Calculated properties

Within r2SCAN meta-GGA, calcium lanthanum cobalt phosphide (Ca₃LaCo₈P₈) (space group P4/mmm) is found to have a number of electrons in occupied 3p states per P atom of 3.9 and a band center ε_3p − EF of occupied P states of -4.73 eV.